{"compound": "LaIr2Si2", "space_group": "I4/mmm", "system": "(104) surface", "method": "r2SCAN+rVV10", "surface energy [J/m²]": 1.9}
{"compound": "rhombohedral CdPdF6", "space_group": "R-3, No. 148", "system": "(01-12) surface plane", "method": "r2SCAN+rVV10", "surface energy [J/m²]": 0.5}
{"compound": "In7Te8Cl5", "space_group": "P1", "method": "HSE06 hybrid DFT", "calculated band gap [eV]": 1.0}
{"compound": "tetragonal SrHfO3", "method": "r2SCAN meta-GGA", "net moment [μB per atom]": 0.0}
{"compound": "NaGdCl4", "space_group": "P-1", "method": "PBEsol, at the ground state's structure", "estimated depth of Ce³⁺'s 5d level below the conduction band [eV]": 0.97}
{"compound": "orthorhombic BaPd2Sn", "space_group": "Pnma, No. 62", "system": "(1 0 2) surface plane", "method": "r2SCAN meta-GGA", "work function [eV]": 2.9}
{"compound": "monoclinic Tl2Mg12Cd4InAlSe18", "space_group": "Pm, No. 6", "method": "r2SCAN meta-GGA", "shear modulus [GPa]": 17, "Young's modulus [GPa]": 46}
{"compound": "triclinic Ag4Co3ReTe16", "space_group": "P-1, No. 2", "system": "(1 0 0) surface plane", "method": "r2SCAN+rVV10", "surface energy [J/m²]": 0.5}
{"compound": "tetragonal Ti3Cu2ZnAl6", "space_group": "P4/mmm, No. 123", "method": "r2SCAN+rVV10", "volume [Å³ per atom]": 15}
{"compound": "γ-Mg2SiO4", "method": "r2SCAN0", "energy of formation [eV per atom]": -3.1, "experiment": "formation enthalpy = -513.3 kcal/mol (spinel, 298 K)"}
{"compound": "hexagonal Rb2BeSiO4", "space_group": "P63mc, No. 186", "system": "(11-20) surface plane", "method": "r2SCAN meta-GGA", "surface energy [J/m²]": 0.4}
{"compound": "tetragonal Mn2Pd9Br", "space_group": "P-4m2, No. 115", "method": "r2SCAN meta-GGA", "bulk modulus [GPa]": 58}
{"compound": "tetragonal KNa2Mg2F7", "space_group": "I4/mmm, No. 139", "method": "r2SCAN+rVV10", "bulk modulus [GPa]": 70}
{"compound": "Ag2HgSiTe3Se", "space_group": "Cm", "method": "r2SCAN+rVV10", "volume [Å³ per atom]": 29}
{"compound": "HfSiO4", "space_group": "I41/amd", "method": "DD-r2SCANH with spin-orbit coupling", "excess of the least direct gap over the band gap by DD-r2SCANH [eV]": 0.40}
{"compound": "Ba2Sr2NiCu4Ga", "space_group": "P21/m", "method": "r2SCAN meta-GGA", "shear modulus [GPa]": 12, "Young's modulus [GPa]": 30}
{"compound": "monoclinic PdHf11N16", "space_group": "P2, No. 3", "method": "r2SCANh", "energy of formation [eV per atom]": -1.5}
{"compound": "Gd2MgZrO6", "space_group": "Ibca", "method": "HSE06 hybrid DFT", "static permittivity": 20}
{"compound": "trigonal Ca5Bi2Mg2TeI6", "space_group": "P3m1, No. 156", "system": "H_i defect", "method": "the study of a defect (r2SCAN+rVV10, against HSE06's band edges)", "defect's formation energy in mid-gap, under the growth that favours it [eV]": 1.45}
{"compound": "trigonal AlSiTe3", "space_group": "P-31m, No. 162", "method": "HSE06 with spin-orbit coupling", "excess of the least direct gap over the band gap by HSE06 with spin-orbit coupling [eV]": 0.17, "narrowing of HSE06's band gap by spin-orbit coupling [eV]": 0.23}
{"compound": "LiZr3Cd3TlB4", "space_group": "P3m1", "method": "r2SCAN meta-GGA", "energy of formation [eV per atom]": -0.6}
{"compound": "HgSc2HfS6", "space_group": "C2/m", "method": "r2SCAN meta-GGA", "energy of formation [eV per atom]": -1.7}
{"compound": "orthorhombic ScGe2", "space_group": "Cmcm, No. 63", "method": "GGA-PBEsol", "shear modulus [GPa]": 64, "Young's modulus [GPa]": 156}
{"compound": "monoclinic Ag8MgAl7O16", "space_group": "C2/m, No. 12", "method": "r2SCAN meta-GGA", "remark": "the magnetic order is undecided", "net moment [μB per atom]": 0.0}